Calculated properties

unpassivated clean InAs(110) surface, neutral C atom on As's site, 1.57 nm² cell
functional: RPBE//r²SCAN+rVV10
remark: r2SCAN+rVV10 missed its lab check
segregation energy from the sixth atomic layer to the top atomic layer, negative if favourable: 0.39 eV
E(layer 2) − E(layer 6): -0.02 eV
E_seg (layer 6 → layer 3), negative if favorable: 0.15 eV
E(layer 4) − E(layer 6): -0.01 eV

clean AlSb(110), neutral Be atom on Al's site, 1.61 nm² cell
functional: RPBE//r²SCAN+rVV10
remark: r2SCAN+rVV10 missed its lab check; may include the trapping of the dopant's carrier
segregation energy from the sixth atomic layer to the top atomic layer, negative if favourable: 0.08 eV
E(layer 2) − E(layer 6): 0.24 eV
E_seg (layer 6 → layer 3), negative if favorable: 0.02 eV
E(layer 4) − E(layer 6): 0.00 eV